With transition-state theory on rev-vdW-DF2//r2SCAN+rVV10, we obtain for the reaction Ru(EtCp)(NC4H4) → C11H12NRu* + H* (by C-H scission, on the surface's metal atoms; Ru(EtCp)(NC4H4) = (ethylcyclopentadienyl)(pyrrolyl)ruthenium) at a full inhibitor layer of acetic acid (bound by AcOH → C2H3O2* + ½ H2; 5.6 per nm²), less one molecule per cell, on TiN (100), bare (10 Pa gas pressure, 1.78 nm² cell) (remark: not checked against measurements; from a constrained structure, not a true saddle; with estimated vibrations) a decadic logarithm of the reaction probability per incident molecule at 250 °C of -10.8.
Calculations on the reaction AlH3(NMe3) → AlH3* + NMe3 (AlH3(NMe3) = trihydrido(trimethylamine)aluminium) at a full inhibitor layer of (dimethylamino)trimethylsilane (bound by SiMe3(NMe2) + H* → SiC3H9* + C2H7N; 0.7 per nm²) on methylated amorphous SiO$_{2}$ with 2.8 × 10¹⁴ Si-CH$_{3}$/cm² and 1.4 × 10¹⁴ OH/cm² (SiOCH model) (10 Pa gas pressure, 1.45 nm² cell) with transition-state theory on HSE06-D3(BJ)//r2SCAN+rVV10 (remark: not checked against measurements; no saddle was found; one patch of a glass that a learned potential made; the products lie above the transition state; the slab may have a lower form; with estimated vibrations) yield a decadic logarithm of the reaction probability per incident molecule at 250 °C of -7.2.
With transition-state theory on rev-vdW-DF2//r2SCAN+rVV10, we obtain for the reaction [C6H15O3Si]* + Ru(PhEt)(Et-chd) → [C6H15O3Si]Ru(PhEt)* + Et-chd (Ru(PhEt)(Et-chd) = (1-ethyl-1,4-cyclohexadiene)(ethylbenzene)ruthenium) at a full inhibitor layer of trimethoxy(propyl)silane (bound by Si(nPr)(OMe)3 → SiC6H15O3* + ½ H2; 1.9 per nm²) on bare Ru(0001) (1.57 nm² cell, gas at 10 Pa) (remark: not checked against measurements; from a constrained structure, not a true saddle; the products lie above the transition state; with estimated vibrations) a decadic logarithm of the reaction probability per incident molecule at 250 °C of -22.1.
With transition-state theory on optB88-vdW//r2SCAN+rVV10, we obtain for the reaction [C8H17S]* + MoCl5 → Cl* + [C8H17S]MoCl4 at a full inhibitor layer of 1-octanethiol (bound by OctSH → C8H17S* + ½ H2; 6.1 per nm²) on pristine W(110) (10 Pa gas pressure, 1.48 nm² cell) (remark: not checked against measurements; a higher saddle may lie on the way; from a constrained structure, not a true saddle; the top may be a constrained point on the way into the layer; with estimated vibrations) a decadic logarithm of the reaction probability per incident molecule at 400 °C of -24.7.
Calculations on the reaction [C8H17O3P]H* + MoCl5 → [C8H17O3P]MoCl4* + HCl at a full inhibitor layer of octylphosphonic acid (bound by OctPO3H2 → PC8H18O3* + ½ H2; 5.9 per nm²), less one molecule per cell, on pristine Mo(110) (10 Pa gas pressure, 1.54 nm² cell) with transition-state theory on rev-vdW-DF2//r2SCAN+rVV10 (remark: not checked against measurements; a higher saddle may lie on the way; each molecule is taken to wait as the bound ion; from a constrained structure, not a true saddle; the reference layer relaxed to a lower form; with estimated vibrations) yield a decadic logarithm of the reaction probability per incident molecule at 400 °C of -8.0.
With transition-state theory on optB88-vdW//r2SCAN+rVV10, we obtain for the reaction [C6H6N]* + Hf(OiPr)4 → OiPr* + [C6H6N]Hf(OiPr)3 (Hf(OiPr)4 = tetraisopropoxohafnium) at a full inhibitor layer of aniline (bound by aniline + OH* → C6H6N* + H2O; 4.2 per nm²), less one molecule per cell, on a-HfO$_{2}$ (6.7 OH/nm²) (10 Pa gas pressure, 1.19 nm² cell) (remark: not checked against measurements; from a constrained structure, not a true saddle; one patch of a glass that a learned potential made; with estimated vibrations) a decadic logarithm of the reaction probability per incident molecule at 250 °C of -4.1.